Simulation summary

crystal & system & method & remark & ground-state IAO charge of O [e] \\
\hline
Al2O3 layer on the 4H-SiC(0001) surface & O atom (bonded to 3 Al at 1.77 to 1.86 Å; 3.1 Å from the defect's centre; 3.0 Å into the amorphous Al2O3 from the interface at the Si face (0001) of 4H-SiC) at an O vacancy (charge +2; 2.9 Å into the amorphous Al2O3 from the interface at the Si face (0001) of 4H-SiC) in a stack & HSE06 & one small model of the interface; includes a wider rearrangement of the stack; atoms move off their sites & -0.88 \\
amorphous HfO2 on an amorphous SiO2 substrate & added O atom (bonded to 1 O at 1.32 Å and 1 Hf at 2.42 Å with an angle of 70°; 0.6 Å into the amorphous HfO2 from the interface) at interstitial O (charge +1; spin moment 1 μB; 0.6 Å into the amorphous HfO2 from the interface) in a stack & HSE06 & one small model of the interface; a lower structure may be missing & -0.11 \\
amorphous HfO2 on an amorphous Al2O3 substrate & O atom (bonded to 3 Hf at 2.04 to 2.26 Å; 4.1 Å from the defect's centre; 4.2 Å into the amorphous HfO2 from the interface) at an O vacancy (charge +2; 0.5 Å into the amorphous HfO2 from the interface) in a stack & HSE06 & one small model of the interface; includes a wider rearrangement of the stack; atoms move off their sites & -0.78 \\
Al2SiO5/GaN(0001) & O atom (bonded to 1 Si at 1.66 Å and 1 Al at 1.70 Å with an angle of 148°; 3.3 Å from the defect's centre; 1.2 Å into the amorphous Al2SiO5 from the interface at the N face (000-1) of GaN) at an N dangling bond (backed by three Ga) with O in place of the N (charge 0; 1.2 Å into the GaN from the interface at the N face (000-1) of GaN) in a stack & HSE06 & one small model of the interface & -0.91 \\
amorphous ZrO2 on an amorphous SiO2 substrate & O atom (bonded to 1 H at 0.96 Å and 3 Zr at 2.24 to 2.50 Å; bonded to the added H; 1.8 Å into the amorphous ZrO2 from the interface) at interstitial H (charge +1; 0.9 Å into the amorphous ZrO2 from the interface) in a stack & HSE06 & one small model of the interface; includes a wider rearrangement of the stack & -0.82 \\
a-SiO2-coated a-InGaZnO4 (model structure 2) & O atom (bonded to 1 Si at 1.61 Å, 1 Zn at 1.97 Å and 1 In at 2.37 Å; 5.7 Å from the defect's centre; 0.1 Å into the amorphous SiO2 from the interface) at an O vacancy with added H (charge +1; 1.0 Å into the amorphous InGaZnO4 from the interface) in a stack & HSE06 & one small model of the interface; includes a wider rearrangement of the stack & -1.03 \\
La-doped HfO2/SiO2/Si(001) & added O atom (bonded to 1 H at 0.96 Å and 1 Si at 1.63 Å with an angle of 123°; 0.9 Å into the amorphous SiO2 from the Si/SiO2 interface at the channel's lower face) at a Si dangling bond (backed by two Si and one O) with added OH (charge 0; 0.7 Å into the amorphous SiO2 from the Si/SiO2 interface at the channel's lower face) in a stack & HSE06 & one small model of the interface & -0.83 \\
amorphous HfO2 on an amorphous In3GaZn2O8 substrate & added O atom (bonded to 1 O at 1.47 Å, 2 Zn at 2.06 to 2.13 Å and 1 Hf at 2.17 Å; 0.4 Å into the amorphous In3GaZn2O8 from the interface) at interstitial O (charge 0; 0.4 Å into the amorphous In3GaZn2O8 from the interface) in a stack & HSE06 & one small model of the interface & -0.60 \\
amorphous Al2O3 on an amorphous In3GaZn2O8 substrate & O atom (bonded to 3 Al at 1.76 to 1.90 Å; 3.4 Å from the defect's centre; 3.4 Å into the amorphous Al2O3 from the interface) at an O vacancy (charge 0; 2.1 Å into the amorphous Al2O3 from the interface) in a stack & HSE06 & one small model of the interface & -0.89 \\
o-Hf0.5Zr0.5O2(100) on a-SiO2 & O atom (bonded to 1 Si at 1.59 Å and 1 Hf at 2.03 Å with an angle of 100°; 4.5 Å from the defect's centre; 0.8 Å into the amorphous SiO2 from the interface) at an O vacancy (charge 0; 0.4 Å into the orthorhombic Hf0.5Zr0.5O2 from the interface) in a stack & HSE06 & one small model of the interface; the alloy is an ordered stand-in & -0.87 \\
amorphous HfO2 on an amorphous InGaZnO4 substrate & O atom (bonded to 3 Hf at 2.10 to 2.13 Å; 4.4 Å from the defect's centre; 4.4 Å into the amorphous HfO2 from the interface) at interstitial O (charge -2; 5.8 Å into the amorphous HfO2 from the interface) in a stack & HSE06 & one small model of the interface; includes a wider rearrangement of the stack; atoms move off their sites & -0.81 \\
Si(001)/SiO2/ZrO2 stack & added O atom (bonded to 3 Zr at 2.03 to 2.30 Å; 3.2 Å into the amorphous ZrO2 from the SiO2/ZrO2 interface nearest the channel's lower face) at interstitial O (charge -2; 3.2 Å into the amorphous ZrO2 from the SiO2/ZrO2 interface nearest the channel's lower face) in a stack & HSE06 & one small model of the interface; includes a wider rearrangement of the stack & -0.83 \\
amorphous Al2O3 on an amorphous InGaZn4O7 substrate & O atom (bonded to 1 N at 1.33 Å and 2 Zn at 2.01 to 2.07 Å; bonded to the added N; 1.9 Å into the amorphous InGaZn4O7 from the interface) at an O vacancy with added N (charge +4; spin moment 1 μB; 1.7 Å into the amorphous InGaZn4O7 from the interface) in a stack & HSE06 & one small model of the interface; includes a wider rearrangement of the stack; atoms move off their sites & -0.68 \\
amorphous HfO2 on an amorphous InGaZn4O7 substrate & O atom (bonded to 1 Ga at 1.80 Å and 2 Zn at 1.91 to 2.00 Å; 0.8 Å from the defect's centre; 2.6 Å into the amorphous InGaZn4O7 from the interface) at an O vacancy (charge +2; 2.0 Å into the amorphous InGaZn4O7 from the interface) in a stack & HSE06 & one small model of the interface; includes a wider rearrangement of the stack; atoms move off their sites & -1.12 \\
amorphous ZrO2 on amorphous Al2O3 & O atom (bonded to 4 Zr at 2.06 to 2.38 Å; 3.3 Å from the defect's centre; 2.6 Å into the amorphous ZrO2 from the interface) at interstitial H (charge +1; 2.4 Å into the amorphous ZrO2 from the interface) in a stack & HSE06 & one small model of the interface & -0.80 \\
Al2O3 on In0.5Ga0.5As(001) with As termination & O atom (bonded to 3 Al at 1.77 to 1.87 Å; 2.7 Å from the defect's centre; 2.2 Å into the amorphous Al2O3 from the interface) at an O vacancy with added F (charge +1; 0.9 Å into the amorphous Al2O3 from the interface) in a stack & HSE06 & one small model of the interface; the alloy is an ordered stand-in & -0.89 \\